First-principles data

TiIn2Se3 (space group P2_1/m), keeping the In2ZrSe3 lattice by r2SCAN+rVV10 → average nearest-neighbor distance ⟨dNN⟩ 2.694 Å, average of the 6 shortest interatomic distances from the Ti site 2.616 Å
C8H7BrO2 (space group P-1), (001) biaxial strain, ε∥ = +2%, ε⊥ = 0 by r2SCAN+D3(BJ) → average nearest-neighbor distance ⟨dNN⟩ 1.186 Å, distance from carbon to the closest atom in its first coordination shell 1.081 Å, distance from C to its farthest first-shell neighbor 1.467 Å
Ru2Cr (space group C2/m), (001) biaxial strain, ε∥ = +2.4%, ε⊥ = 0 by r²SCAN → average nearest-neighbor distance ⟨dNN⟩ 2.576 Å, distance from ruthenium to the closest atom in its first coordination shell 2.568 Å, distance from Ru to its farthest first-shell neighbor 2.761 Å
SbOBr (space group P4/nmm), (001) biaxial strain, ε∥ = +4.5%, ε⊥ = 0 by HSE06+D3 → average nearest-neighbor distance ⟨dNN⟩ 2.578 Å, distance from bromine to the closest atom in its first coordination shell 3.171 Å, distance from Br to its farthest first-shell neighbor 3.306 Å
CuNi3Rh3 (space group Cm), keeping the Co3Ni3Cu lattice by r²SCAN → average nearest-neighbor distance ⟨dNN⟩ 2.426 Å, average of the 12 shortest interatomic distances from the Rh site 2.485 Å
Pt2NbSe4Te2 (space group Cm), +1% axial strain along [010] at fixed cross-section by r2SCAN+rVV10 → average nearest-neighbor distance ⟨dNN⟩ 2.551 Å, distance from selenium to the closest atom in its first coordination shell 2.445 Å, distance from Se to its farthest first-shell neighbor 2.674 Å
Sn4Mn3PdY2 (space group P-4m2), keeping the Y2PdMn3Ga4 lattice by r²SCAN → average nearest-neighbor distance ⟨dNN⟩ 2.616 Å, mean first-shell distance at the Sn site 2.531 Å
In3Al2As2Sb3 (space group Cm), +2% biaxial strain in the (001) plane, other dimensions held by HSE → average nearest-neighbor distance ⟨dNN⟩ 2.642 Å, distance from arsenic to the closest atom in its first coordination shell 2.520 Å, distance from As to its farthest first-shell neighbor 2.704 Å
ZnCs2S2 (space group Ibam), keeping the Rb2ZnS2 lattice by r²SCAN → average nearest-neighbor distance ⟨dNN⟩ 2.758 Å, average of the 10 shortest interatomic distances from the Cs site 3.539 Å
O (space group C2/m) by r2SCAN+D3(BJ) (remark: doubtful) → average nearest-neighbor distance ⟨dNN⟩ 1.222 Å, distance from oxygen to the closest atom in its first coordination shell 1.221 Å, distance from O to its farthest first-shell neighbor 1.222 Å
Bi4GaIn3 (space group R-3m), keeping the In3GaSb4 lattice by r²SCAN → average nearest-neighbor distance ⟨dNN⟩ 2.978 Å, average of the 6 shortest interatomic distances from the Bi site 3.004 Å
CoFe6Si (space group P4/mmm), (110) biaxial strain, ε∥ = +1.5%, ε⊥ = 0 by GGA-PBEsol → average nearest-neighbor distance ⟨dNN⟩ 2.433 Å, distance from silicon to the closest atom in its first coordination shell 2.436 Å, distance from Si to its farthest first-shell neighbor 2.436 Å